{"formula": "Re9CN2", "sg": "P-62m", "xc": "vdW-DF3-opt2", "ΔHf [eV atom⁻¹]": -0.1}
{"formula": "Zr2Pd3Si", "sg": "R-3m", "xc": "LDA", "electronic DOS in a window of about ±0.2 eV centered on the Fermi energy [states/eV per atom]": 1.414}
{"formula": "YPt2Ag", "sg": "I4/mmm", "xc": "PET-OMAD-S (machine-learned potential)", "GH [GPa]": 56.31, "VRH Young's modulus [GPa]": 149.6, "c11 [GPa]": 191.3, "c12 [GPa]": 106.8, "c13 [GPa]": 126.5, "c33 [GPa]": 215.4}
{"formula": "Cd2HgZnSe4", "sg": "Cm", "xc": "HSE06", "calculated smallest direct gap [eV]": 1.089}